First-principles data

crystal & symmetry & method & result \\
\hline
Tl3GaBr6 & Cmc21 & r²SCAN+rVV10 & calculated E_g (direct) 3.09 eV; calculated SOC-corrected band gap 2.90 eV \\
tetragonal K2PbP4O12 & I-4 & DFT-HSE06 & calculated E_g (direct) 6.82 eV; calculated SOC-corrected band gap 5.64 eV; calculated smallest same-k valence-to-conduction gap with SOC 5.67 eV \\